{"compound": "tin platinum sulfide Sn₂PtS₆", "space_group": "C2/m", "system": "freestanding sheet, 2L", "method": "r2SCAN+D3(BJ)", "electron band mass [mₑ]": 0.70}
{"compound": "sodium cobalt selenide Na₂CoSe₂", "space_group": "Ibam", "method": "PBEsol+DMFT", "remark": "not the ground state", "max. long-lived d moment (PM state) [Bohr magnetons]": 1.832, "maximum equal-time d-shell moment [Bohr magnetons]": 2.060}
{"compound": "molybdenum phosphide MoP₂", "space_group": "Cmc2₁", "system": "point defect As_P (5-fold site), 6.25% As-doped", "method": "DFT-PBEsol", "near-Fermi-level density of states (DOS, window half-width ≈ 0.4 eV) [states/eV per atom]": 0.181}
{"compound": "cesium palladium bromide CsPdBr₃", "space_group": "C2/m", "system": "(010) surface, film 16.1 angstroms in thickness", "method": "mBEEF", "calculated direct gap E_g,dir [eV]": 1.902}
{"compound": "intermetallic YScGa", "space_group": "P4/nmm", "system": "point defect Zr_Y, 1 out of 8", "method": "DFT-PBEsol", "unit cell dimension a [Å]": 4.208, "unit cell dimension c [Å]": 7.718, "average nearest-neighbor distance at the 13-coordinate dopant site [Å]": 3.323, "change in cell volume per atom [%]": -1.939}
{"compound": "barium zinc germanide BaZnGe₃", "space_group": "I4mm", "system": "point defect Au_Zn, 1 out of 5", "method": "WC", "near-Fermi-level density of states (DOS, window half-width ≈ 0.4 eV) [states/eV per atom]": 0.319}
{"compound": "MgZrRh", "space_group": "P4/nmm", "method": "DFT-HSE06", "near-Fermi-level density of states (DOS, window half-width ≈ 0.2 eV) [states/eV per atom]": 0.371}
{"compound": "intermetallic LaCo", "space_group": "P6₃/mmc", "system": "point defect Ir_Co, 1 out of 16", "method": "HISS", "remark": "doubtful", "M_tot per cell [Bohr magnetons]": 7.777}
{"compound": "magnesium vanadium germanide MgVGe", "space_group": "P4/nmm", "system": "(100) surface, film 5.7 angstroms in thickness", "method": "TASK", "remark": "doubtful", "calculated bandgap energy [eV]": 0.00}
{"compound": "zirconium gold germanide Zr₂AuGe₂", "space_group": "P4/mbm", "system": "(100) surface, film 13.6 angstroms in thickness", "method": "rev-vdW-DF2", "near-Fermi-level density of states (DOS, window half-width ≈ 0.2 eV) [states/eV per atom]": 0.596}
{"compound": "Pt4Se6TeS", "space_group": "Cm", "method": "MS-PBEl", "calculated bandgap energy [eV]": 0.00}
{"compound": "intermetallic YNi₂In", "space_group": "R3̄m", "system": "(112̄0) surface, film 6.6 angstroms in thickness", "method": "MACE-MPA-0 (machine-learned potential)", "surface energy γ [J m⁻²]": 1.20}
{"compound": "titanium chromium nitride Ti₃Cr₂N₅", "space_group": "Immm", "method": "PET-OMat-S (machine-learned potential)", "atomic volume [Å3/atom]": 9.3}
{"compound": "titanium silicide TiSi", "space_group": "C2/c", "method": "SevenNet-0 (machine-learned potential)", "atomic volume [Å3/atom]": 14.8}
{"compound": "ZnSnSbBi", "space_group": "R3m", "system": "(112̄0) surface, film 4.5 angstroms in thickness", "method": "DFT-PBEsol", "electron affinity χ [eV]": 4.16}
{"compound": "stannite Cu₂HgGeTe₄", "space_group": "I4̄2m", "system": "(100) surface, film 12.3 angstroms in thickness", "method": "DFT-r2SCAN", "remark": "doubtful: the gap is so narrow that the bands may be crossed or inverted", "calculated bandgap energy [eV]": 0.10}
{"compound": "Sr6RhGa2", "space_group": "P31m", "system": "neutral Ga vacancy, 27-atom cell, from the pure elements", "method": "DFT-HSE06", "remark": "doubtful: it includes the strain energy of another functional's geometry", "defect formation energy [eV]": 1.15}
{"compound": "TiSiC₂", "space_group": "P4̄m2", "method": "AM05", "formation energy [eV per atom]": 0.00}
{"compound": "Sr2Ag3ZnAl4", "space_group": "C222", "system": "In substituting for Ag (4-fold site), 1 in 9", "method": "AM05", "near-Fermi-level density of states (DOS, window half-width ≈ 0.4 eV) [states/eV per atom]": 0.452}
{"compound": "cesium chromium fluoride Cs₂CrF₆", "system": "thin film exposing the (110) face, thickness of about 13 Å, with substitution of the outermost F by Cl", "method": "DFT-r2SCAN", "electron affinity χ [eV]": 6.70}
{"compound": "Fe4PdNi5", "space_group": "Pmmm", "method": "SevenNet-l3i5 (machine-learned potential)", "formation energy [eV per atom]": -0.08}
{"compound": "intermetallic Sc₈Ru₂Al", "space_group": "Cm", "system": "point defect Zr_Sc (5-fold site), 1 out of 24", "method": "rev-vdW-DF2", "near-Fermi-level density of states (DOS, window half-width ≈ 0.4 eV) [states/eV per atom]": 0.920}
{"compound": "manganese cobalt germanide MnCoGe", "space_group": "P31m", "system": "neutral point defect Va_Ge (next to 3 Co and 6 Mn), cell size N_atoms = 27", "method": "vdW-DF2", "near-Fermi-level density of states (DOS, window half-width ≈ 0.4 eV) [states/eV per atom]": 0.777, "near-E_F spin polarization [%]": -24.14, "M_tot per cell [Bohr magnetons]": 34.41, "highest spin magnetic moment among all atomic sites [Bohr magnetons]": 3.097}
{"compound": "Ti5In2Sb", "space_group": "I4/mmm", "system": "(100) surface, 10.4 Å film", "method": "DFT-r2SCAN", "surface energy γ [J m⁻²]": 1.46}
{"compound": "FePd6Zn5", "space_group": "C2/m", "system": "neutral Pd-on-Zn antisite (next to 2 Fe, 8 Pd and 2 Zn), 24-atom cell", "method": "DFT-PBEsol", "mean radial shift ⟨Δr⟩ of the defect's first neighbours (negative if inward) [Å]": 0.016, "displacement d_max of the most displaced host atom [Å]": 0.139}
{"compound": "BaIrSbO6", "space_group": "P312", "method": "r2SCAN+D3(BJ)", "remark": "doubtful: it includes the strain energy of another functional's geometry", "formation energy [eV per atom]": -1.73}
{"compound": "rubidium potassium thallium iodide Rb₂KTlI₄", "space_group": "P2/m", "system": "neutral point defect Va_Tl, 32-site supercell, all Δμ = 0 relative to the elemental phases", "method": "DFT-r2SCAN", "defect formation energy [eV]": 2.47}
{"compound": "OsBr4", "space_group": "Cmmm", "system": "Sb substituting for Os, 1 in 6", "method": "DFT (LDA)", "remark": "doubtful: the moment doesn't fit the electron count, so bands are partly filled on this k-mesh", "M_tot per cell [Bohr magnetons]": 2.703, "highest spin magnetic moment among all atomic sites [Bohr magnetons]": 1.114}
{"compound": "sodium scandium sulfide NaScS₂", "space_group": "R3̄m", "method": "DFT-PBEsol", "formation energy [eV per atom]": -1.80}
{"compound": "calcium antimonide CaSb", "space_group": "P6₃/mmc", "system": "(101̄0) surface, film 8.2 angstroms in thickness", "method": "HISS", "remark": "doubtful: it includes the strain energy of another functional's geometry", "surface energy γ [J m⁻²]": 0.48}
{"compound": "intermetallic Au₃AgSn₂", "space_group": "Cmcm", "method": "r2SCAN+SOC", "remark": "doubtful: it includes the strain energy of another functional's geometry", "formation energy [eV per atom]": -0.06}
{"compound": "indium gallium arsenide In₄Ga₃As₇", "space_group": "Cm", "system": "point defect Pb_In (site 3 of 4), 1 out of 12", "method": "OFR2", "remark": "doubtful: it includes the strain energy of another functional's geometry", "energy of substitution [eV]": 1.15}